compound  case  functional  remark  result
interstitial C at the asymmetric 104° grain boundary (2 -3 5)/(-1 0 -1) in MnP-type NiSi  site ranked 47 of 147 from the most stable by a learned potential, 0.79 solute atoms per nm²  DFT (r2SCAN)  the solute changed the boundary's structure; may depend on the cell's size  shortest carbon-silicon distance 1.93 Å; Bader charge q_B of the C impurity -2.10 e; atomic volume of the C solute (Voronoi) 9.4 Å³
interstitial C at the Σ17 (1 -5 5)/(-7 -1 1) asymmetric grain boundary (61.9°) in fluorite CoSi2  site ranked 1 of 107 from the most stable by a learned potential, 0.99 solute atoms per nm²  DFT (r2SCAN)  may depend on the cell's size  shortest carbon-silicon distance 1.88 Å; atomic volume of the C solute (Voronoi) 9.1 Å³
C (interstitial) at the C54-TiSi2 (011) twin GB  0.88 solute atoms per nm², with a the shortest axis and c the longest  DFT (r2SCAN)  -  shortest carbon-silicon distance 1.92 Å; Bader charge q_B of the C impurity -2.68 e; Δδ_n (normal expansion, relative to clean GB) 0.03 Å